crystal & case & theory & remark & result \\
\hline
gaseous InCl(AsH3) & name: (arsine)chloroindium & G0W0@ωB97X-D3(BJ)//ωB97X-D3(BJ) & not checked against measurements & binding energy of occupied level 2, counted from the highest, with levels of like energy grouped 10.2 eV; binding energy of occupied level 3, counted from the highest, with levels of like energy grouped 10.6 eV; binding energy of occupied level 4, counted from the highest, with levels of like energy grouped 10.9 eV; binding energy of occupied level 5, counted from the highest, with levels of like energy grouped 13.0 eV; binding energy of occupied level 6, counted from the highest, with levels of like energy grouped 13.4 eV; binding energy of occupied level 7, counted from the highest, with levels of like energy grouped 13.4 eV \\
gaseous AlH2(CF3) & name: dihydrido(trifluoromethyl)aluminium & G0W0@ωB97X-D3(BJ)//ωB97X-D3(BJ) & not checked against measurements & binding energy of occupied level 2, counted from the highest, with levels of like energy grouped 12.3 eV; binding energy of occupied level 3, counted from the highest, with levels of like energy grouped 14.9 eV; binding energy of occupied level 4, counted from the highest, with levels of like energy grouped 15.1 eV; binding energy of occupied level 5, counted from the highest, with levels of like energy grouped 15.5 eV; binding energy of occupied level 6, counted from the highest, with levels of like energy grouped 16.5 eV; binding energy of occupied level 7, counted from the highest, with levels of like energy grouped 19.2 eV \\
gaseous InOF & name: fluorooxoindium & G0W0@ωB97X-D3(BJ)//ωB97X-D3(BJ) & not checked against measurements & binding energy of occupied level 2, counted from the highest, with levels of like energy grouped 12.0 eV; binding energy of occupied level 3, counted from the highest, with levels of like energy grouped 14.9 eV; binding energy of occupied level 4, counted from the highest, with levels of like energy grouped 16.0 eV; binding energy of occupied level 5, counted from the highest, with levels of like energy grouped 24.2 eV; binding energy of occupied level 6, counted from the highest, with levels of like energy grouped 26.5 eV; binding energy of occupied level 7, counted from the highest, with levels of like energy grouped 28.3 eV \\
gaseous SnCl4(SMe2) & name: tetrachloro(dimethyl sulfide)tin & G0W0@ωB97X-D3(BJ)//ωB97X-D3(BJ) & not checked against measurements & binding energy of occupied level 2, counted from the highest, with levels of like energy grouped 11.2 eV; binding energy of occupied level 3, counted from the highest, with levels of like energy grouped 11.5 eV; binding energy of occupied level 4, counted from the highest, with levels of like energy grouped 11.9 eV; binding energy of occupied level 5, counted from the highest, with levels of like energy grouped 12.1 eV; binding energy of occupied level 6, counted from the highest, with levels of like energy grouped 12.4 eV; binding energy of occupied level 7, counted from the highest, with levels of like energy grouped 13.6 eV \\
gaseous GaCl2(dmae) & name: dichloro(2-dimethylaminoethoxo)gallium & G0W0@ωB97X-D3(BJ)//ωB97X-D3(BJ) & not checked against measurements & binding energy of occupied level 2, counted from the highest, with levels of like energy grouped 10.7 eV; binding energy of occupied level 3, counted from the highest, with levels of like energy grouped 11.1 eV; binding energy of occupied level 4, counted from the highest, with levels of like energy grouped 11.2 eV; binding energy of occupied level 5, counted from the highest, with levels of like energy grouped 11.6 eV; binding energy of occupied level 6, counted from the highest, with levels of like energy grouped 12.0 eV; binding energy of occupied level 7, counted from the highest, with levels of like energy grouped 12.4 eV \\
gaseous SnCl4(py) & name: tetrachloro(pyridine)tin & G0W0@ωB97X-D3(BJ)//ωB97X-D3(BJ) & not checked against measurements & binding energy of occupied level 2, counted from the highest, with levels of like energy grouped 10.8 eV; binding energy of occupied level 3, counted from the highest, with levels of like energy grouped 11.3 eV; binding energy of occupied level 4, counted from the highest, with levels of like energy grouped 11.5 eV; binding energy of occupied level 5, counted from the highest, with levels of like energy grouped 11.6 eV; binding energy of occupied level 6, counted from the highest, with levels of like energy grouped 11.9 eV; binding energy of occupied level 7, counted from the highest, with levels of like energy grouped 12.2 eV \\
gaseous Zn(allyl)2 & name: bis(allyl)zinc & G0W0@ωB97X-D3(BJ)//ωB97X-D3(BJ) & not checked against measurements & binding energy of occupied level 2, counted from the highest, with levels of like energy grouped 9.1 eV; binding energy of occupied level 3, counted from the highest, with levels of like energy grouped 11.2 eV; binding energy of occupied level 4, counted from the highest, with levels of like energy grouped 12.2 eV; binding energy of occupied level 5, counted from the highest, with levels of like energy grouped 12.3 eV; binding energy of occupied level 6, counted from the highest, with levels of like energy grouped 12.4 eV; binding energy of occupied level 7, counted from the highest, with levels of like energy grouped 13.0 eV \\
gaseous Te(OH)(OiPr) & name: hydroxo(isopropoxo)tellurium & G0W0@ωB97X-D3(BJ)//ωB97X-D3(BJ) & not checked against measurements & binding energy of occupied level 2, counted from the highest, with levels of like energy grouped 10.6 eV; binding energy of occupied level 3, counted from the highest, with levels of like energy grouped 10.9 eV; binding energy of occupied level 4, counted from the highest, with levels of like energy grouped 12.2 eV; binding energy of occupied level 5, counted from the highest, with levels of like energy grouped 12.7 eV; binding energy of occupied level 6, counted from the highest, with levels of like energy grouped 12.9 eV; binding energy of occupied level 7, counted from the highest, with levels of like energy grouped 13.5 eV \\
gaseous Ga(GeH3)Cl2 & name: dichloro(germyl)gallium & G0W0@ωB97X-D3(BJ)//ωB97X-D3(BJ) & not checked against measurements & binding energy of occupied level 2, counted from the highest, with levels of like energy grouped 11.6 eV; binding energy of occupied level 3, counted from the highest, with levels of like energy grouped 12.2 eV; binding energy of occupied level 4, counted from the highest, with levels of like energy grouped 12.5 eV; binding energy of occupied level 5, counted from the highest, with levels of like energy grouped 12.7 eV; binding energy of occupied level 6, counted from the highest, with levels of like energy grouped 13.0 eV; binding energy of occupied level 7, counted from the highest, with levels of like energy grouped 13.2 eV \\
gaseous SnHF & name: fluorohydridotin & G0W0@ωB97X-D3(BJ)//ωB97X-D3(BJ) & not checked against measurements & binding energy of occupied level 2, counted from the highest, with levels of like energy grouped 13.2 eV; binding energy of occupied level 3, counted from the highest, with levels of like energy grouped 13.7 eV; binding energy of occupied level 4, counted from the highest, with levels of like energy grouped 13.9 eV; binding energy of occupied level 5, counted from the highest, with levels of like energy grouped 16.5 eV; binding energy of occupied level 6, counted from the highest, with levels of like energy grouped 34.6 eV \\
gaseous GaH2(NH2) & name: amidodihydridogallium & G0W0@ωB97X-D3(BJ)//ωB97X-D3(BJ) & not checked against measurements & binding energy of occupied level 2, counted from the highest, with levels of like energy grouped 11.3 eV; binding energy of occupied level 3, counted from the highest, with levels of like energy grouped 12.4 eV; binding energy of occupied level 4, counted from the highest, with levels of like energy grouped 15.9 eV; binding energy of occupied level 5, counted from the highest, with levels of like energy grouped 16.5 eV; binding energy of occupied level 6, counted from the highest, with levels of like energy grouped 25.4 eV; binding energy of occupied level 7, counted from the highest, with levels of like energy grouped 26.1 eV \\
gaseous SnH2 & name: tin dihydride & G0W0@ωB97X-D3(BJ)//ωB97X-D3(BJ) & not checked against measurements & binding energy of occupied level 2, counted from the highest, with levels of like energy grouped 11.0 eV; binding energy of occupied level 3, counted from the highest, with levels of like energy grouped 15.9 eV \\